| crystal | symmetry | case | functional | ionisation energy [eV] |
|---|---|---|---|---|
| (1 0 0) CsClF2 surface | C2/m | t_film = 12.5 Å | TPSS | 6.97 |
| (1 0 0) AlGaSrS4 surface | P4/nbm | t_film = 11.0 Å | PBEsol+D3(BJ) | 6.41 |
| (10-11) Rb2Sb2Al2O7 surface | P-3m1 | t_film = 12.7 Å | r²SCAN | 4.91 |
| SiTe2 | - | sheet | TPSS | 5.23 |